Simulation summary

| crystal | symmetry | case | theory | remark | result |
|---|---|---|---|---|---|
| bare Mo(110) | - | reaction N2H4 → NHNH2* + H* (dissociative adsorption), 1.12 nm² cell | RPBE//r²SCAN+rVV10 | r2SCAN+rVV10 missed its lab check on barriers | E$_{a}$ (relative to the adsorbed state) 0.70 eV; transition-state energy relative to the separated reactants -0.22 eV; reverse activation barrier E$_{a}$(rev) 1.80 eV |
| Ge (germanium) | - | lithium substitutional ($\mathrm{Li_{Ge}}$), q = -3, off-site relaxation to a geometry resembling Li_i + neighboring vacancy | GGA-PBEsol | rough, as its electronic state depends on the k-points; the host's gap nearly or wholly closes in this functional; rough, as a distortion around the defect is nearly unstable; the force constants are rough; sensitive to a small gap between the defect's levels | on-site force constant of Li along the softest direction 2.5 eV/Å²; middle eigenvalue of the on-site force-constant matrix of Li 3.3 eV/Å²; largest eigenvalue of the on-site force-constant matrix of Li 3.4 eV/Å² |
| bare monoclinic HfO2(-111) | - | ordered monolayer of the thiol C12H26S (R-SH → RS* + H*, R = dodecyl, H* on a surface anion), 4.58 molecules per nm², 2 per cell | rev-vdW-DF2 | this kind of calculation missed its lab check; such changes were mostly too negative; protons moved, so the layer isn't quite the equation's product | work function change upon coating (vacuum level shift, no band bending) -0.71 eV |
| reaction H2* + Br* → HBr* + H* on Al-terminated γ-TiAl(110) | - | - | rev-vdW-DF2 | not checked against measurements | ΔE$_{rxn}$ (species adsorbed separately) 0.63 eV |
| a 5-layer stack of WSe2 in AbA CaC AbA CaC AbA stacking | - | sites lettered from the bottom, anions in capitals | r²SCAN+rVV10 | - | van der Waals gap between the facing atomic planes of layers 1 and 2 from the bottom 3.279 Å; van der Waals gap between the facing atomic planes of layers 2 and 3 from the bottom 3.270 Å; van der Waals gap between the facing atomic planes of layers 3 and 4 from the bottom 3.270 Å; van der Waals gap between the facing atomic planes of layers 4 and 5 from the bottom 3.279 Å |
| the gas-phase ligand exchange MoO2Cl2 + Al(N(CH3)2)3 → MoO2(N(CH3)2)Cl + Al(N(CH3)2)2Cl | - | - | ωB97M-V//ωB97X-D3(BJ) | - | Eckart transmission coefficient for the highest-energy transition state at 100 °C 1; Eckart transmission coefficient for the highest-energy transition state at 200 °C 1; Eckart transmission coefficient for the highest-energy transition state at 300 °C 1; Eckart transmission coefficient for the highest-energy transition state at 400 °C 1 |
| gaseous MoCpCl(CO)2 | - | name: dicarbonylchloro(cyclopentadienyl)molybdenum | r²SCAN-D4//ωB97X-D3(BJ) | a ground state's spin is unsure | E(triplet) − E(singlet) 0.06 eV |
| Pca2₁ HfO$_{2}$ with 6.25% Sr on cation sites, compensated by vacancies on 3.12% of O sites | - | zero external stress, one Hf$_{30}$Sr$_{2}$O$_{62}$ SQS supercell, one domain, index 1 for the long axis and 3 for the polar axis, pointing along P relative to fluorite | DFT-LDA | not checked against measurements | piezoelectric modulus e$_{33}$ -1.47 C/m²; piezoelectric modulus e$_{31}$ -1.03 C/m²; piezoelectric modulus e$_{32}$ -1.55 C/m²; piezoelectric modulus e$_{15}$ -0.17 C/m²; piezoelectric modulus e$_{24}$ 0.54 C/m² |
| EtSH adsorbed on amorphous SiO2 with 2.1 OSiMe3 and 2.1 OH per nm² | - | non-dissociative adsorption, θ = 0.69 nm⁻² | RPBE-D3//r²SCAN+rVV10 | not checked against measurements; distant slab atoms move, so it may depend on the cell's size; one small patch, and a learned potential made the glass; the surface is metastable, as it has a lower form | E$_{slab}$+ads − E$_{slab}$ − E$_{ads}$,free -0.47 eV |
| ZrI3 | P63/mcm | - | r²SCAN+rVV10//rev-vdW-DF2 | not checked against measurements; has imaginary modes | formation enthalpy (from solid Zr and I₂ gas) -1.42 eV atom⁻¹ |
| gaseous Fe(C4H6)(CO) | - | name: (butadiene)(carbonyl)iron | ωB97M-V//ωB97X-D3(BJ) | spin-contaminated | Fe 3d AO contribution to the ionized MO (vertical ionization) 80 %; C 2p AO contribution to the ionized MO (vertical ionization) 12 %; O 2p AO contribution to the ionized MO (vertical ionization) 6 %; √⟨r²⟩ of the orbital emptied upon vertical ionization 1.2 Å |
| electron-impact ion-pair formation from gas-phase Si(CF$_{3}$)$_{2}$ yielding rearranged Si(CF$_{3}$)⁺ and the CF$_{3}$⁻ anion | - | - | PBE0-D3(BJ)//ωB97X-D3(BJ) | not checked against measurements | thermochemical threshold E$_{th}$(0 K) 8.06 eV |
| polar orthorhombic (Pca21) ZrO2 with Mo on 12.5% of the cation sites and compensating vacancies on 6.25% of the cation sites | - | stress-free, one quasi-random Zr26Mo4O64 cell | HSE06 on r²SCAN+rVV10 geometries | not checked against measurements | theoretical energy gap (counting any defect levels) 3.63 eV |
| Σ5 (210)[001] symmetric tilt grain boundary in θ-CuAl2 | - | - | PBEsol + Landauer transport | the same calculation in r2SCAN missed its lab check on pure metals' clean boundaries; may include another fault beside the boundary | specific resistance (resistance × area) 0.559 fΩ m²; mean reflection coefficient for electrons 34.5 %; ballistic Landauer conductance per unit area 0.6175 ×10¹⁵ S/m² |
| beta-gallium oxide | - | nitrogen-carbon pair ($\mathrm{N_{O}}$–$\mathrm{C_{O}}$), charge 0, spin 1/2, on the O site with 3 Ga at a mean 1.87 Å and the O site with 3 Ga at a mean 1.87 Å, about Cs symmetry, nucleus: O with 3 Ga at 1.84 to 1.96 Å, 3.11 Å from the atom with the most spin, mean of 2 alike | r²SCAN on HSE06 geometries | this charge is never the stable one; in a test radical the isotropic part was over 25% off the all-electron value | ¹⁷O isotropic hyperfine coupling constant -18.0 MHz; ¹⁷O dipolar hyperfine coupling T (A∥ = a$_{iso}$ + 2T) -5.58 MHz |
| 4H-SiC | P63mc | interstitial Pt, net spin 0 μB at charge +2 and 1 μB at charge +1 | HISS | such values missed their lab check | emission FWHM at 0 K for electron capture in charge state +2 0.30 eV |
| Ag$_{16}$Ca$_{6}$N | Im$\bar{3}$m | r²SCAN geometry | GGA-PBEsol | - | ρ₀λ figure of merit in the constant-mean-free-path approximation 25.2 ×10⁻¹⁶ Ω m² |
| HfZrO$_{4}$ (HZO) | P$\bar{1}$ | carbon-on-oxygen substitution ($\mathrm{C_{O}}$), ordered alloy, Wyckoff position 2i with 1 Hf, 2 Zr and 1 O neighbors at an average distance of 2.20 Å | DD-RSH-CAM | - | nearest-neighbor C-O distance (charge state +6) 1.26 Å; C off-site displacement, q = +6 2.48 Å; nearest-neighbor C-O distance (charge state +4) 1.28 Å; C off-site displacement, q = +4 1.14 Å; nearest-neighbor C-O distance (charge state +3) 1.36 Å; C off-site displacement, q = +3 1.00 Å |
| Cu adatom on the Al/Cu-terminated (20$\bar{1}$) surface of C2/m CuAl | - | most stable displacive 1×1 reconstruction found, indexed in the β = 125° cell | PBEsol + transition-state theory with r²SCAN vibrations | the same calculation in r2SCAN missed its lab check on pure metals' adatoms; this form of the face wouldn't be stable in equilibrium | decimal logarithm of the defect diffusivity in cm²/s for surface migration across [0$\bar{1}$0] at 300 °C -12.4; base-10 logarithm of the surface mass-transport coefficient δD in cm³ s⁻¹ across [0$\bar{1}$0] at 100 °C, stoichiometric material -35.8; base-10 logarithm of the surface mass-transport coefficient δD in cm³ s⁻¹ across [0$\bar{1}$0] at 300 °C, stoichiometric material -26.1; base-10 logarithm of the surface mass-transport coefficient δD in cm³ s⁻¹ across [0$\bar{1}$0] at 400 °C, stoichiometric material -23.4 |
| TiAl$_{3}$ (titanium trialuminide) | I4/mmm | vacancy-mediated migration of copper, substitutional on the Al site, paired with V_Al | RPBE on r²SCAN geometries | the same calculation in r2SCAN missed its lab check | activation energy of diffusion at a fixed vacancy concentration 1.00 eV |
| clean ($\bar{1}$11)-oriented monoclinic ZrO$_{2}$ surface | - | C atom (in C5HF6O2; bonded to 3 F and C; one of 2 alike) of reacted hexafluoroacetylacetone (enol) (split into C5HF6O2 (on Zr) and H (on O)), θ = 0.75 nm⁻² | HSE06 ΔSCF on r²SCAN+rVV10 geometries | not checked against measurements; other products may be lower | ΔBE(C 1s) vs. Hhfac(g) (C bonded to 3 F and C, heavy neighbors at 1.34, 1.34, 1.34, 1.52 Å) -1.32 eV |
| the reaction IrCl(CO)3* → Ir(CO)3* + Cl* on Ir(111) | - | - | optB88-vdW//rev-vdW-DF2 | this method puts whole depositions too far uphill | ΔE$_{rxn}$ (species adsorbed separately) -0.15 eV |
| loss of F⁻ from SF$_{4}$Br on gas-phase electron attachment to leave neutral SF$_{3}$Br | - | - | CCSD(T)//ωB97X-D3(BJ) | not checked against measurements; a species has a lower, rearranged form; the neutral has a lower form | thermochemical threshold E$_{th}$(0 K) -1.93 eV |
| unsaturated Ga bond with As_2O back-bonds near the interface of Al$_{2}$O$_{3}$ on cation-terminated In$_{0.5}$Ga$_{0.5}$As(001) | - | 0.5 Å into the In0.5Ga0.5As from interface 1, the upper cation-terminated (001) face of In0.5Ga0.5As against Al2O3, total charge 0, reaction: Ga-H → bare Ga + H in a nearby bond | r²SCAN | one path at one site in one model; the bonds that change differ from those named; not checked against measurements | activation energy of the forward reaction 1.67 eV |
| aqueous species Ga(CH$_{5}$N)(H$_{2}$O)$_{5}$³⁺ | - | octahedral, singlet, ligand bound by 1 amine N; ligand, in any protonation state: methylamine | ωB97M-V/SMD//B3LYP-D4 with no outer waters | - | WBI(Ga–N_amine) 0.49; lowest Wiberg index between gallium and an aqua ligand 0.38; largest Wiberg index between gallium and any aqua ligand 0.40 |
| sinoite (disilicon dinitride oxide) | - | iron-on-silicon substitution ($\mathrm{Fe_{Si}}$), charge -1, spin 5/2, about C1 symmetry, nucleus: N with 2 Si at 1.67 to 1.68 Å and 1 Fe at 1.90 Å, 1.9 Å from the atom with the most spin | DD-PBE0 on HSE06 geometries | - | a$_{iso}$(¹⁴N) 5.19 MHz; axial part b of the ¹⁴N hyperfine interaction (A∥ = a$_{iso}$ + 2b) 0.81 MHz; ¹⁴N quadrupole coupling constant e²qQ/h -1.34 MHz; local spin population from Voronoi analysis 0.147 electrons |
| melt-quenched amorphous InGaZnO$_{4}$ (quench rate 270 K/ps) | - | O atom (neighbours Zn at 1.89 Å (which has 4 O), Zn at 2.00 Å (4 O), Zn at 2.02 Å (4 O), In at 2.23 Å (6 O)), sample 1, generated by quenching, no defect introduced, smeared by 1 eV, energy axis anchored to the peak position measured for ZnO | LAK with a full core hole on r²SCAN geometries | such values missed their lab check; a learned potential made the glass | O K-edge onset energy (σ = 0.25 Mb) 532.03 eV; O K-edge absorption centroid position in the 528–548 eV window 538.36 eV; O K-edge XAS peak position (1st of 3 peaks) 534.3 eV; energy position of oxygen K-edge XANES peak 2 of 3 537.3 eV; position of the 3rd of 3 oxygen K-edge X-ray absorption peaks 546.2 eV |
| amorphous-phase In$_{2}$O$_{3}$ | - | O atom (neighbours In at 2.03 Å (which has 5 O), In at 2.19 Å (6 O), In at 2.21 Å (6 O), In at 2.22 Å (5 O); 2.58 Å from the defect) at an O vacancy (charge +2; the missing O was bonded to 4 In; nearest metals In at 1.9 Å, In at 2.3 Å, In at 2.6 Å, In at 2.8 Å and In at 3.0 Å), smeared by 1 eV, energy axis anchored to the peak position measured for ZnO | LAK with a full core hole on r²SCAN geometries | such values missed their lab check; a learned potential made the glass | O K-edge onset energy (σ = 0.25 Mb) 532.00 eV; O K-edge absorption centroid position in the 528–548 eV window 537.88 eV; O K-edge XAS peak position (1st of 2 peaks) 534.4 eV; energy position of oxygen K-edge XANES peak 2 of 2 535.9 eV |
| hydrogenated amorphous silicon carbide (SiC:H) with 42% H (modelled as Si40C44H60) | - | reaction Si-C + HF → Si-F + H-C of one molecule with one Si-C bond, at one 1.9 Å bond picked for a low transition state, with the attacked Si bonded to 4 C, and the leaving C to 4 Si at angles of 84°, 104° and 136° to the bond | r²SCAN on r²SCAN+rVV10 geometries | barely checked against measurements; the glass is a bond-switching model; probably about 0.2 eV too low, to judge by coupled cluster on molecules | ΔE‡ (relative to the separated gas molecule and glass) 0.70 eV; activation energy E$_{a}$ from the lowest-energy pre-reaction state at the bond 1.04 eV |
| cadmium interstitial in amorphous Al$_{2}$O$_{3}$ | - | charge state q = +1, lowest-energy site per supercell, averaged over supercells | r²SCAN | this method missed its lab check; a learned potential made the glass | d$_{NN}$ of Cd 2.28 Å |
| heavily doped SiGe (F-43m) with 1.56% substitution of Ge by In ([In] = 3.7×10²⁰ cm⁻³) | - | long-range-ordered alloy, regularly spaced neutral dopants, constrained to the pristine r2SCAN cell, no SO coupling | r²SCAN | the same calculation in HSE06 missed its lab check | hole conductivity effective mass 0.315 m_e; unscreened Drude plasma energy 1.27 eV |
| near-interfacial V_O in an amorphous SiO$_{2}$/InGaZnO$_{4}$ bilayer, both layers amorphous | - | 3.2 Å from interface 1 in a-SiO$_{2}$, coordinated by 2 Si, E$_{F}$ at the a-InGaZnO$_{4}$ VBM, chemical potential referenced to O$_{2}$ molecules | r²SCAN | one site in one model; includes a wider rearrangement of the stack; not converged with the cell's size; not checked against measurements | defect formation energy in charge state +2 1.21 eV |